Calculated properties

crystal  case  theory  remark  thermodynamic threshold (T = 0 K) [eV]
gas-phase ion-pair formation e⁻ + Ge(NHMe)(NEtMe) → Ge(NHMe)⁻ + NEtMe⁺ (rearranged) + e⁻  -  ωB97M-V//ωB97X-D3(BJ)  not checked against measurements; a ground state's spin is unsure  8.02
the gas-phase dissociative electron attachment e⁻ + SnOF2 → SnF2 + O⁻  -  B2GP-PLYP-D3(BJ)//ωB97X-D3(BJ)  not checked against measurements  0.51
dissociative electron attachment to gas-phase CHClBrI yielding CHClBr⁻ + I  -  PBE0-D3(BJ)//ωB97X-D3(BJ)  not checked against measurements  0.48
dissociative electron attachment to gas-phase BF(NH3) yielding F⁻ and B(NH3)  -  CCSD(T)//ωB97X-D3(BJ)  not checked against measurements  3.96
dissociative electron attachment to gas-phase AlH2 yielding AlH⁻ + H  -  CCSD(T)//ωB97X-D3(BJ)  not checked against measurements  1.82
O⁻ formation from gaseous WOF4 by electron-induced ion-pair dissociation, leaving WF4⁺  -  PBE0-D3(BJ)//ωB97X-D3(BJ)  not checked against measurements  14.55
gas-phase dissociative electron attachment e⁻ + Ti(OiPr)2 → Ti(OiPr) + OiPr⁻  -  B2GP-PLYP-D3(BJ)//ωB97X-D3(BJ)  not checked against measurements; a ground state's spin is unsure  3.44
the gas-phase dissociative electron attachment e⁻ + SiHFBr2 → SiFBr2 + H⁻  -  CCSD(T)//ωB97X-D3(BJ)  not checked against measurements  3.20
the gas-phase dissociative electron attachment e⁻ + GeMe3(OtBu) → GeMe3 + OtBu⁻  -  ωB97M-V//ωB97X-D3(BJ)  not checked against measurements  2.24
gas-phase EI fragmentation pathway Ni(CO)(PH3) + e⁻ → [Ni(PH3)]⁺ + CO + 2e⁻  -  B2GP-PLYP-D3(BJ)//ωB97X-D3(BJ)  not checked against measurements  9.69
the gas-phase dissociative ionization e⁻ + Ph → C6H4 (SMILES c1ccccc#1) + H⁺ + 2 e⁻  parent molecule: phenyl radical  r²SCAN-D4//ωB97X-D3(BJ)  not checked against measurements  17.40
Sn(OH)3⁺ formation from gas-phase SnCl(OH)3 (e⁻ + SnCl(OH)3 → Sn(OH)3⁺ + Cl + 2e⁻)  -  r²SCAN-D4//ωB97X-D3(BJ)  not checked against measurements  11.79
the gas-phase dissociative electron attachment e⁻ + MoF4Cl2 → MoF4Cl⁻ + Cl  -  CCSD(T)//ωB97X-D3(BJ)  not checked against measurements; a large triples correction  -1.88
the gas-phase dissociative ionization e⁻ + SnF(OH) → SnF⁺ + OH + 2 e⁻  -  CCSD(T)//ωB97X-D3(BJ)  not checked against measurements  11.40
Cl⁻/GeCl4(py) DEA channel (gas phase, GeCl3(py) as the neutral fragment)  py: pyridine  B2GP-PLYP-D3(BJ)//ωB97X-D3(BJ)  not checked against measurements  -0.21
gas-phase ion-pair formation e⁻ + ZnMe(GeH3) → ZnMe⁺ + GeH3⁻ + e⁻  -  ωB97M-V//ωB97X-D3(BJ)  not checked against measurements  8.52